{"formula": "B4 ZnO", "case": "rhenium incorporated on the zinc sublattice, charge +3, spin 1, about C3v symmetry, nucleus: Zn with 4 O at 1.90 to 2.23 Å, 3.11 Å from the atom with the most spin, mean of 3 alike", "xc": "PBEsol on HSE06 geometries", "eQV_zz/h (⁶⁷Zn) [MHz]": 43.2, "integrated spin magnetization in the atom's Voronoi volume [electrons]": 0.015}
{"formula": "c-Si", "case": "substitutional sulfur impurity paired with a substitutional zinc impurity, charge +1, spin 1/2, about Cs symmetry, nucleus: Zn with 3 Si at 2.34 to 2.41 Å and 1 S at 2.59 Å, part of the defect, 2.41 Å from the atom with the most spin", "xc": "PBEsol on HSE06 geometries", "remark": "probably depends on the cell's size; the sign means little, as η is near 1", "eQV_zz/h (⁶⁷Zn) [MHz]": -33.1}
{"formula": "sapphire (Al2O3)", "case": "carbon incorporated on the aluminum sublattice paired with zinc incorporated on the aluminum sublattice, charge +2, spin 1, about C1 symmetry, nucleus: Zn with 5 O at 1.92 to 2.12 Å, part of the defect, 1.96 Å from the atom with the most spin", "xc": "DD-PBE0 on HSE06 geometries", "remark": "the sign means little, as η is near 1", "eQV_zz/h (⁶⁷Zn) [MHz]": -16.7}